First-principles data

compound	space group	method	electronic density of states near the Fermi level (within about 0.2 eV) [states/eV per atom]
NaCu4Se3	P4/mmm	PW91	0.371